First-principles data

FePdPt<sub>2</sub> (I4/mmm) by r²SCAN → theoretical E<sub>gap</sub> 0.00 eV
Ta<sub>3</sub>NiSi<sub>4</sub> (Pm) by PBE → cell volume per atom 14.8 Å³ per atom